We ran LAK on r²SCAN geometries on a Ga atom (bonded to 4 O at 1.81 to 1.87 Å) (the lower in coupling of 2 such) in a-InGaZnO4 (low density, 5.24 g/cc) (defect-free, quenched sample 5) (remark: such values missed their lab check; a learned potential made the glass) and found that its NQCC C_Q for Ga-71 is -5.6 MHz.